Computed values

CaPtPb2O6 (space group Cmmm), at 2.5 GPa by DFT (r2SCAN) (remark: without LO-TO splitting) => highest zone-center phonon 630 cm⁻¹
2H-tungsten ditelluride by r2SCAN+rVV10 (remark: without LO-TO splitting) => highest zone-center phonon 247 cm⁻¹
triclinic H3BOF4 (space group P-1, No. 2), pressure: 4.5 GPa by HSE06+D3(BJ) (remark: without LO-TO splitting) => highest zone-center phonon 3341 cm⁻¹
CrVO4-type GaPO4 (space group Cmcm) by DFT (r2SCAN) (remark: without LO-TO splitting) => highest zone-center phonon 1172 cm⁻¹